Simulation summary

YbCeSe<sub>3</sub> in Cmcm, (1 0 0) facet, 4.0 Å slab
functional: BEEF-vdW
remark: doubtful: it includes the strain energy of another functional's geometry
surface energy σ: 0.43 J/m2

Hf<sub>6</sub>ZrTi<sub>2</sub> in P6/mmm, (10-10) facet, 16.8 Å slab
functional: PBEsol
surface energy σ: 2.17 J/m2

Sc4SiTe3 in I4/mmm, (100) surface, 5.7 Å film
functional: r²SCAN
surface energy σ: 0.44 J/m2

TaWAu in P4/nmm, (100) surface, 8.2 Å film
functional: r2SCAN+SOC
surface energy σ: 2.69 J/m2

HfTiCu in I4mm, (1 1 0) facet, 10.7 Å slab
functional: PET-OMat-S (machine-learned potential)
surface energy σ: 1.80 J/m2

BaCuAs in I4<sub>1</sub>md, (1 0 0) facet, 4.4 Å slab
functional: PBEsol
surface energy σ: 0.72 J/m2

CaPtAs in Pmc2<sub>1</sub>, (1 1 0) facet, 7.8 Å slab
functional: LDA
remark: doubtful: it includes the strain energy of another functional's geometry
surface energy σ: 1.21 J/m2

Ta<sub>3</sub>B<sub>2</sub> in P4/mbm, (1 0 1) facet, 4.3 Å slab
functional: r²SCAN
surface energy σ: 3.77 J/m2